crystal; space group; case; method; remark; result; expt.
GaN (gallium nitride); -; two-dimensional crystal; r2SCAN; -; ionization potential 5.53 eV; -
Hf2CN; P4/mmm; -; PET-OMat-S (machine-learned potential); -; ΔE_mix vs. Fm-3m HfN and Fm-3m HfC -64.20 meV per atom; -
MoSSeTe2W; -; two-dimensional crystal; PBE; doubtful; CBM depth below vacuum 4.35 eV; -
ferroelectric lithium niobate (11-20) surface; -; 5.1 Å slab; HSE06; -; calculated band-gap energy 5.00 eV; bulk LiNbO3 (R3c): optical gap = 3.7 eV (298 K)